Calculated properties

RPBE//r2SCAN+rVV10 predicts that the etch step (*O)3Si(NH2) + HF(g) + H2O(g) → (*O)3SiF + H2O(g) + NH3(g) (HF replacing NH2, with H2O as the proton's relay) on hydroxylated α-cristobalite SiO2(101) (4.9 OH/nm², single silanols) (cell area 1.63 nm²) (remark: r2SCAN+rVV10 missed its lab check on barriers; a higher saddle may lie on the way) has an overall barrier (largest rise from any state to a later one, desorption included) of 0.94 eV. optB88-vdW on rev-vdW-DF2 geometries gives an ordered monolayer of the phosphonic acid C18H39O3P (R-PO(OH)2 → RPO3H* + ½ H2, R = octadecyl) on unmodified iridium (111) (4.49 molecules per square nanometre, with 2 in the computational cell) (remark: not checked against measurements; a thicker slab probably binds a little more strongly; a proton has passed between the heads, so the equation gives their average form) a reaction energy per molecule (from the uncoated surface and the gas, negative if favourable) of -3.33 eV. r2SCAN ΔSCF on r2SCAN+rVV10 geometries predicts that a Cl atom (in Cl4W; bonded to W, and to Rh of the surface; one of 3 alike) of the adsorbed product of the step WCl5 → WCl4* + Cl* on Rh(111) (clean surface) (adsorbed at an areal density of 1.01/nm²) (remark: not checked against measurements; the product may have lower forms) has a core-level Cl 2p3/2 binding-energy shift (relative to Cl bonded to H in gaseous HCl, after adding the adsorbate-free surface's work function) of -3.59 eV, an initial-state part of the Cl 2p3/2 shift (relative to Cl bonded to H in gaseous HCl, after adding the adsorbate-free surface's work function) of 0.85 eV and a final-state (screening) part of the Cl 2p3/2 shift (relative to Cl bonded to H in gaseous HCl, after adding the adsorbate-free surface's work function) of -4.44 eV. r2SCAN+rVV10 predicts that an F atom (bonded to Hf of the surface; accepting 2 H bonds from O) of reacted HF (split into F (on Hf) and H (on O)) on hydroxylated m-HfO2(-111) with 2.3 terminal OH, 2.3 bridging OH and 2.3 H2O per nm² (adsorbed at an areal density of 0.76/nm²) (remark: other products may be lower) has a bond length F-Hf (to the surface) of 2.09 Å, a shortest hydrogen-bond length from H to its acceptor (accepted from O) of 1.68 Å and a height above the adsorbate-free surface's top heavy atom of -0.3 Å.